Simulation summary

Calculations on the reaction Ca-O + H2 → Ca-H + H-O of one molecule with one Ca-O bond in CaMgSi₂O₆ in the amorphous state (at one 2.45 Å bond picked for a low product, with the attacked Ca bonded to 5 O, and the leaving O to 1 Si, 1 Mg and 1 Ca at angles of 98° and 137° to the bond, before the molecule comes) with r²SCAN+rVV10 (remark: a learned potential made the glass) yield an attacked-Ca Bader charge of 1.66 e and an atoms-in-molecules (AIM) net charge of the leaving oxygen of -1.62 e.